Calculated properties

With r²SCAN, we obtain for W on Hf's site in HfO2 (Pca21) (net spin 2 μB at charge 0 and 3 μB at charge -1) a mass-weighted lattice relaxation ΔQ between the 0 and -1 charge states of 4.48 amu^½ Å and a largest atomic displacement between the 0 and -1 charge states of 0.31 Å.
Calculations on aqueous-phase scission of the gallium–nitrogen bond in GaF2(H2O)-NHGa(OH)2(H2O) (a molecular model for GaN) by HCl (microsolvated by 3 additional H2O, c(preassociated etchant) = 1 mol/L, entering ligand first adds to the metal center) with ωB97M-V/SMD//B3LYP-D4 (remark: this method missed its lab check; the metal has fewer neighbors than in many solids, so may react far more easily than its film; the metal may hold too few waters; ωB97M-V's barriers on metals are below measured ones; forms with a further bridge, which can be much lower, were left out) yield a largest free energy barrier at 25 °C measured from the reactants or any preceding minimum of 58.0 kJ/mol and a log10 of the reaction rate per bond in 1/s from the Eyring equation at 25 °C with the preassociated etchant complex at 1 M of 2.6.
Calculations on the gas-phase reaction Ru(cymene) + Si(OH)3(Si(OH)3) → Ru(Si(OH)3)2(cymene) (second reactant: a molecular model of an oxygen vacancy, which is an Si-Si bond; surface modeled: silica; cymene: p-cymene) with ωB97X-V yield a Hirshfeld charge of Ru in the first reactant of 0.19 e.
Calculations on a Mn substitutional on Te (Mn_Te) in α-tellurium dioxide with r²SCAN yield a number of unpaired electrons per defect of charge +3 of 0.0, a number of unpaired electrons per defect of charge +2 of 1, a number of unpaired electrons per defect of charge 0 of 3, a number of unpaired electrons per defect of charge -1 of 4, a number of unpaired electrons per defect of charge -2 of 5 and a Mn site-projected magnetic moment inside the PAW augmentation sphere, defect charge +2 of 0.97 μ_B.
Calculations on HCHO on the (101) face of Al/Cu-terminated θ-CuAl2 with optB88-vdW//rev-vdW-DF2 (remark: the same calculation in rev-vdW-DF2 missed its lab check) yield an Ead (negative = bound) of -1.69 eV and a formation energy relative to CH4(g), H2O(g) and H2(g) of 0.58 eV.
Calculations on a C atom (in C2H5Ga; bonded to 2 H, C and Ga) of reacted GaEt3 (split into C2H5Ga (on Ir) and 2 × C2H5 (on Ir)) on bare Ir(111) (coverage 0.98 per nm²) with RPBE ΔSCF on r2SCAN+rVV10 geometries (remark: its lab check passed, but had no case like this; other products may be lower) yield a BE(C 1s) relative to the Fermi edge with single-line experimental calibration of 283.75 eV.
Calculations on gaseous CrCp (name: (cyclopentadienyl)chromium) with ωB97M-V//ωB97X-D3(BJ) yield an electron affinity E(optimized neutral) − E(optimized anion) of 0.79 eV.
With TASK, we obtain for H interstitial close to the Si(111)/Si3N4 interface (0.3 Å from interface 1 into the Si, q = +1: bonded to 1 N, q = -1: bonded to 1 Si) (remark: one site in one model; its depth differs with its charge; the same calculation in HSE06 missed its lab check) an effective correlation energy U_eff at charge state 0 of -0.03 eV.
Calculations on the complex formed by a Ge substitutional on Si and a P substitutional on Si (Ge_Si–P_Si) in β-silicon nitride (charge 0, spin 1/2, about C1 symmetry, nucleus: N with 2 Si at 1.70 to 1.71 Å and 1 Ge at 1.86 Å, 1.86 Å from the atom with the most spin) with HSE (remark: this charge is never the stable one) yield an a_iso(¹⁴N) of 15.3 MHz, a nitrogen-14 anisotropic hyperfine parameter (A∥ − a)/2 of 1.38 MHz, a ¹⁴N nuclear quadrupole coupling constant of -2.49 MHz, an EFG asymmetry (Vxx − Vyy)/Vzz of 0.43, a spin density integrated over the atom's Voronoi cell of 0.030 electrons and a site-projected net spin of s character (PAW sphere) of 0.005 electrons.
Calculations on the complex formed by a substitutional Nb dopant and a Ta vacancy (Nb_Ta–V_Ta) in Ta (tantalum metal) (Im-3m) (ground-state configuration along the migration path) with GGA-PBEsol (remark: a rival form or path lies close; this method missed its lab check) yield a minimum principal component of the elastic dipole tensor (positive = expansive) of -10.6 eV, an intermediate eigenvalue of the elastic dipole tensor (positive for lattice expansion) of -9.9 eV and a largest principal value of the elastic dipole tensor (positive for lattice expansion) of -9.9 eV.
Calculations on the complex formed by antisite Ga on the Zn sublattice and a Li substitutional on Zn (Ga_Zn–Li_Zn) in InGaZnO4 (IGZO) (P2/m) (Ga and Zn ordered in rows, charge +1, spin 1/2, about C1 symmetry, nucleus: In with 6 O at 2.15 to 2.26 Å, 3.11 Å from the atom with the most spin) with r2SCAN on HSE06 geometries yield a CQ(¹¹⁵In) of 197 MHz and a spin density integrated over the atom's Voronoi cell of -0.003 electrons.
Calculations on an O atom (neighbours Zn at 1.99 Å (which has 4 O), Zn at 2.01 Å (4 O), Zn at 2.01 Å (4 O), In at 2.08 Å (4 O); 2.63 Å from the defect) at an O vacancy (charge 0; the missing O was bonded to 2 In and 1 Zn; nearest metals In at 1.6 Å, Zn at 1.6 Å, In at 2.1 Å, Zn at 2.9 Å and Zn at 3.2 Å) in non-crystalline In-Zn oxide of metal composition In:Zn = 1:2 with LAK on r2SCAN geometries (remark: such values missed their lab check; a learned potential made the glass) yield a ¹⁷O NMR quadrupolar coupling parameter C_Q of 2.02 MHz and an electric-field-gradient (EFG) asymmetry η of 0.68.
Calculations on the reaction MoCp2Cl2* + H* → MoCp2Cl* + HCl* on Mo(110) with harmonic transition-state theory on RPBE//rev-vdW-DF2 (remark: an adsorbate's ring lies on the surface, and has nearly left its metal; the barrier may be far too high, as the path may not begin at the reactant's lowest pose; the path's real top is probably higher; probably too high; only an estimate, as no saddle converged) yield a log10 kb (s⁻¹ per site, unit coverages) at 300 °C of -12.1.
With CCSD(T)//ωB97X-D3(BJ), we obtain for the gas-phase proton-transfer reaction MoCl5 + PH3 → Mo(PH2)Cl4 + HCl (remark: the same calculation in ωB97M-V missed its lab check on activation energies; its basis overbinds saddles with such heavy atoms, so the barrier is probably too low) a ΔH‡ (298 K, doublet path, vs. separated reactants) of 54.8 kJ/mol.
Calculations on an Ir substitutional on Si (Ir_Si) in alpha-quartz silicon dioxide (charge -2, spin 1/2, about C1 symmetry, nucleus: Si with 4 O at 1.58 to 1.65 Å, 2.96 Å from the atom with the most spin) with HSE yield a spin density integrated over the atom's Voronoi cell of -0.002 electrons and a site-projected net spin of s character (PAW sphere) of 0.001 electrons.
With PW6B95-D3(BJ)//ωB97X-D3(BJ), we obtain for an intermediate species in the vapor-phase ligand exchange of Ta(CH3)2Cl3 with Al(CH3)3 producing Ta(CH3)3Cl2 and Al(CH3)2Cl (2S+1 = 1, both reactant-side and product-side bonds present) (remark: not checked against measurements) a 298 K enthalpy referenced to the isolated reactants of -39.0 kJ/mol.
Calculations on the complex formed by an Y substitutional on Al and an Y substitutional on Al (Y_Al–Y_Al) in corundum (aluminium oxide) (charge +1, spin 1/2, about C1 symmetry, nucleus: O with 3 Al at 1.88 to 2.01 Å and 1 Y at 2.51 Å, with the most spin) with r2SCAN on HSE06 geometries (remark: in a test radical the isotropic part was over 25% off the all-electron value) yield a ¹⁷O hyperfine coupling (Axx + Ayy + Azz)/3 of -73.0 MHz and an electron–nuclear dipolar coupling constant T for ¹⁷O (A∥ = A_iso + 2T) of -83.6 MHz.
With r2SCAN-D4//ωB97X-D3(BJ), we obtain for the gas-phase InH2F + AlH3 ligand-exchange product complex before dissociation into InH3 and AlH2F (calculated as a singlet) (remark: not checked against measurements) a 298 K enthalpy referenced to the isolated reactants of -224.4 kJ/mol.
With RPBE//rev-vdW-DF2, we obtain for the surface dissociation step CH2CNH* + * → CH2CN* + H* on Co/Si-terminated CoSi2(110) (remark: not checked against measurements) a reaction energy with each species adsorbed separately of 0.62 eV.
Calculations on RuCp2 adsorbed on bare monoclinic ZrO2(001) (coverage 0.93 per nm², intact) with ωB97M-V//r2SCAN+rVV10 (remark: not checked against measurements; the surface is metastable, as it has a lower form; a bond of the surface opens) yield an energy of adsorption, negative when adsorption is favorable of -1.38 eV.
With r²SCAN, we obtain for W interstitial at the perfect 60° dislocation in Si (silicon) (Fd-3m) (Burgers vector 1/2⟨110⟩, line along ⟨110⟩, glide plane (111), core structure: glide set, with a 5/7 ring and its core atoms paired along the line, one defect per 15.4 Å of line) (remark: not checked against measurements) a bulk defect level (+1/0) above Ev of 0.12 eV.
Calculations on a shorted capacitor of tetragonal (P4mm) KNbO3 (001) between V(001) electrodes (16 cation planes thick, ending in NbO2 below and KO above, bcc V strained to fit the film, abrupt single-domain model, polarized away from the top interface) with r2SCAN+rVV10 (remark: not checked against measurements) yield an average out-of-plane polar cation–anion displacement in the bulk of 0.14 Å.
Calculations on the reaction Ni(tfac)2* + 2 H* (on O) → Ni vacancy holding 2 H + Ni(tfac)2(g) (tfac = trifluoroacetylacetonate) at a top Ni atom (originally bonded to 5 O) on NiO (100) surface, no adsorbates (A = 1.38 nm² per surface cell) with RPBE//r2SCAN+rVV10 (remark: not checked against measurements; another spin state is close in energy; crowded by its periodic images) yield a ΔE_des of the etch product of -1.17 eV.
Calculations on a Sn substitutional on Zn (Sn_Zn) in Zn4SeS3 (P-43m) (alloy with an ordered atomic arrangement) with r²SCAN yield a number of unpaired electrons per defect of charge +2 of 0.0, a number of unpaired electrons per defect of charge +1 of 1, a number of unpaired electrons per defect of charge 0 of 0.0 and a Sn site-projected magnetic moment inside the PAW augmentation sphere, defect charge +1 of 0.19 μ_B.